K2SbNbO6 (space group Pmm2), -1% biaxial strain in the (100) plane by r2SCAN -> m_h* (harmonic average over directions) 1.207 m0
cubic PdTe2 (palladium ditelluride) (space group Pa-3) by LDA -> E_form -0.3 eV/atom; vs experiment: PdTe2 (P-3m1): formation enthalpy -75.75 kJ/mol (298.15 K, solution calorimetry)
cubic perovskite cesium cadmium fluoride by PBEsol (remark: without LO-TO splitting) -> ω_max(Γ) 381 cm^-1
InBN2 (space group P-6m2), on the lattice of GaBN2 by r2SCAN -> density of states N(E) averaged over approximately E_F ± 0.2 eV 0.158 states/eV per atom, mean Fermi velocity ⟨v_F⟩ 3.589 10⁵ m/s